First-principles data

amorphous SiO2 with 4.1 OH per nm², surface O atom (bonded to Si, and to Sn of the adsorbate; 0.4 Å below the adsorbate-free surface's top heavy atom; one of 3 alike) beside the adsorbed product of the step O-H* + (O)2Sn(NMe2)2* → (O)3Sn(NMe2)* + HNMe2 (earlier: Sn(NMe2)4 binds at O-H and loses NMe2 as HNMe2, then the grafted group loses NMe2 as HNMe2 to another O-H), coverage 0.69 per nm² by r²SCAN on r²SCAN+rVV10 geometries (remark: one small patch, and a learned potential made the glass; the surface is metastable, as it has a lower form; the product may have lower forms) → O Bader charge (ground state) -1.44 e, O Bader charge (core-hole state, incl. hole charge) -0.83 e, spread of the O 1s initial-state shifts across like atoms (highest minus lowest) 0.23 eV